Computed values

compound	case	theory	remark	result
Ir(111)/corundum-structured In₂O₃(011̄2)	-	r²SCAN+rVV10	this method failed a lab check: a work of adhesion's change between two substrates	ideal work of separation 2.09 J/m2; work of adhesion (capped at twice the metal surface energy) 2.09 J/m2; θc 106 degrees
Pd(111)/Zr-terminated CaZrO₃(010)	-	r²SCAN+rVV10 with HSE06 band edges	-	n-type SBH 2.97 eV
tetragonal AlInP₂(100) [zincblende (110)]/tetragonal ZnSnP₂(110) stack	-	r²SCAN+rVV10	-	work of separation W_sep 2.05 J/m2; minimum distance across the interface 2.35 angstrom; dipole-induced energy shift at the interface -0.01 eV
hexagonal SrAg₅(0001)/hexagonal WSe₂(0001) stack	-	r²SCAN+rVV10	-	minimum interfacial distance 2.83 angstrom; dipole-induced potential shift at the interface 0.10 eV
Cr₃Zr electrode on a-ZrO₂	-	DFT-r2SCAN	a learned potential made the glass	work function of the separated electrode 3.608 eV; work per unit area to separate the interface without relaxation 3.487 J/m2
GeO₂ on Ge(001) with Si incorporated on Ge sites at the interface	1.55×10¹⁴ atoms/cm²	DFT-r2SCAN	energies inside the oxide are probably several eV too high; an idealized interface; this method failed its lab check	relative energy E_rel on an interior Ge lattice site (main interface site taken as zero) 3.83 eV; relative energy ΔE (Ge site, Ge atomic layer 6, main interface site = 0) 3.83 eV; dopant energy on the Ge lattice site in the third Ge atomic layer from the interface, relative to the primary interface site 3.82 eV; site energy w.r.t. the main interface site (substitutional, 1st Ge atomic layer) 2.00 eV; relative energy of the impurity substituting for Ge at the interface, referenced to the main interface site 0.00 eV; relative energy (Ge site in bulk-like GeO₂ vs. main interface site) 0.03 eV
tetragonal TaNi₂(110)/hexagonal Si₃N₄(0001) interface	-	r²SCAN+rVV10 with HSE06 band edges	this method failed a lab check: a barrier's change between two metals on one substrate	n-type SBH 4.16 eV; p-type SBH 1.63 eV
LaInO₃–LaYO₃ heterointerface on a (001) LaInO₃ substrate	-	a dielectric-dependent hybrid + spin-orbit coupling	this method failed a lab check: barrier for electrons	Ec(LaYO₃) - Ec(LaInO₃) 1.842 eV
Ta2B on β-Ga2O3(001)	-	r²SCAN with HSE06 band edges	this method failed its lab check	n-type SBH 0.04 eV; p-type SBH 4.15 eV
CuZn(110)/zinc blende-structured BN(110)	-	r²SCAN+rVV10 with HSE06 band edges	-	n-type SBH 2.69 eV
a-Ge₀.₉Al₀.₁O₁.₉₅/GaN gate stack	-	DFT-r2SCAN	a learned potential made the glass	insulator density 3.483 g/cm³; optical dielectric constant of the insulator 2.551
amorphous Si0.9Nb0.1O2.05 on GaN	-	r²SCAN with hybrid band edges	a learned potential made the glass; this method failed a lab check: barrier for electrons	electron injection barrier 3.164 eV
crystalline TiZrC₂ electrode on a-ZrO₂	-	DFT-r2SCAN	a learned potential made the glass	work function of the separated electrode 3.957 eV; work per unit area to separate the interface without relaxation 1.977 J/m2
cubic BeTe(110)/tetragonal CdSnP₂(110) stack	-	r²SCAN+rVV10 with dielectric-dependent hybrid r²SCAN band edges	not checked against measurements	Ev(BeTe) - Ev(CdSnP₂) -0.09 eV; Ec(BeTe) - Ec(CdSnP₂) 1.34 eV
cubic CuI(110)/tetragonal AgInSe₂(110) stack	-	r²SCAN+rVV10 with dielectric-dependent hybrid r²SCAN band edges	not checked against measurements	Ev(CuI) - Ev(AgInSe₂) 0.26 eV; Ec(CuI) - Ec(AgInSe₂) 2.15 eV
cubic Rb₂O(110)/cubic Mg₃P₂(110) stack	-	r²SCAN+rVV10	-	ideal work of separation 1.29 J/m2; minimum interfacial distance 1.86 angstrom; dipole-induced potential shift at the interface -2.66 eV